(100)-oriented β-ZrF4 surface, top Zr atom (originally bonded to 6 F) carrying 1 N2H4, 1.54 nm² surface cell | r2SCAN+rVV10 (remark: a state may be metastable) | Bader charge on Zr: 2.83 e | total ligand charge by Bader partitioning: 0.23 e | Zr atom outward displacement: 0.05 angstrom | minimum bond length of the Zr atom to the surface: 2.08 angstrom | remaining surface coordination of the Zr atom, ligands excluded: 5